Q: What does r2SCAN meta-GGA give for orthorhombic Fe2Ni5Pd5 (Pmma, no. 51) (SL with (m, n) = (2, 2))?
A: The volume per atom is 12.8 Å³ per atom.

Task: estimate the r2SCAN meta-GGA result for orthorhombic W2IrPt5 (Amm2, no. 38).
Answer: crystal density 20.95 g/cc, average nearest-neighbor distance 2.699 Å, lattice parameter a 4.599 Å, unit cell dimension b 5.503 Å, lattice parameter c 9.616 Å and W–neighbour distance averaged over the 12 closest atoms 2.769 Å

Q: What does r2SCAN meta-GGA give for triclinic K2InGaS4 (P1, no. 1) (SL with (m, n) = (2, 2)) (remark: doubtful: the cells may differ in a second way, such as a distortion that only some of them made, so their differences needn't come from the stated change)?
A: The electron band mass is 0.41 mₑ.

Task: estimate the WC result for orthorhombic Fe4Co2MnNi (Pmmm, no. 47) (SL with (m, n) = (1, 1)) (remark: doubtful).
Answer: average DOS within approximately ±0.4 eV of the Fermi level 1.304 states/eV per atom, spin polarization near E_F -0.43 % and maximum local spin moment 2.233 μ_B

Q: What does DFT-LDA give for Ni6CuAu (P2/m) (1 + 1 superlattice)?
A: The average DOS within approximately ±0.4 eV of the Fermi level is 1.489 states/eV per atom, the spin polarization near E_F is -51.56 % and the maximum local spin moment is 0.526 μ_B.

Task: estimate the r2SCAN meta-GGA result for BaCaO4 (Cmmm) (1 + 1 superlattice) (remark: doubtful: two programs disagree under PBEsol).
Answer: hole eff. mass (directional harmonic avg.) 2.463 mₑ

Q: What does DFT (PBEsol) give for hexagonal MgAu2Ga (P6_3/mmc, no. 194)?
A: The formation energy from the elements is -0.47 eV per atom.

Task: estimate the SevenNet-l3i5 (machine-learned potential) result for CuCo2Sn (P4/mmm).
Answer: volume per atom 13.4 Å³ per atom

Task: estimate the DFT (PBEsol) result for orthorhombic SrCaMgPAs (Cmc2_1, no. 36).
Answer: formation energy from the elements -1.09 eV per atom

Task: estimate the HISS result for an atomically thin sheet of CrSCl.
Answer: maximum local spin moment 3.024 μ_B

Task: estimate the r2SCAN meta-GGA result for monoclinic Nb5Ru (C2/m, no. 12).
Answer: crystal density 9.139 g/cc, average nearest-neighbor distance 2.786 Å, lattice parameter a 10.30 Å, unit cell dimension b 3.249 Å, lattice parameter c 6.482 Å and lattice angle β of the conventional cell 108.7 °

Task: estimate the r2SCAN meta-GGA result for rhombohedral ScTaN2 (R3m, no. 160).
Answer: average DOS within approximately ±0.4 eV of the Fermi level 0.073 states/eV per atom

Task: estimate the OFR2 result for tetragonal Nb5Pd (P4/mmm, no. 123).
Answer: average DOS within approximately ±0.4 eV of the Fermi level 1.042 states/eV per atom

Q: What does r2SCAN-L give for monoclinic GeS2 (P2_1/c, no. 14) (remark: doubtful: it includes the strain energy of another functional's geometry)?
A: The formation energy from the elements is -0.39 eV per atom.
As measured, GeS2 (phase not stated) has a formation enthalpy of -125.4 kJ/mol (298 K).

Task: estimate the HSE06+D3(BJ) result for rhombohedral NbSeSH (R3m, no. 160) (SL with (m, n) = (1, 1)).
Answer: c33 76.92 GPa, c44 27.45 GPa, largest normal-mode wavenumber at the simulation cell's Brillouin-zone center 1441 1/cm and Hill-averaged Poisson ratio 0.209

Q: What does RPA@r2SCAN give for hexagonal AgAlO2 (P6_3/mmc, no. 194)?
A: The formation energy from the elements is -2.22 eV per atom.